Simulation summary

[DFT (PBEsol)] Sn5AlFe4Mn2 (Immm, #71): density of states within about 0.4 eV of the Fermi level = 0.573 states/eV per atom, spin polarisation near the Fermi level = -40.90 %, shear modulus (Hill average) = 71.84 GPa, Young's modulus (Hill average) = 181.6 GPa, highest zone-centre vibration of the computed cell = 331.1 cm⁻¹, largest spin moment on one atom = 2.410 μB
[HISS] ZnW2O4 (Fd-3m, #227), biaxially strained by -2.25% in the (111) plane, cell otherwise fixed: density of states within about 0.4 eV of the Fermi level = 0.255 states/eV per atom, energy relative to the unstrained cell = 19.78 meV/atom, mean in-plane stress, positive in tension = -13.68 GPa